{"formula": "Zn15PdTe15", "sg": "Pmn21", "case": "(010) surface", "xc": "PET-MAD, on structures that it relaxed and DFT didn't", "remark": "on (010), next to Pd", "dissociative adsorption barrier of gas-phase H₂S (MLIP, on MLIP-relaxed structures) [eV]": 0.13, "MLIP activation barrier Ea for dissociation of adsorbed H₂S at MLIP-optimized geometries [eV]": 0.88, "MLIP transition-state energy for H₂S dissociation on MLIP-relaxed structures [eV]": 0.13}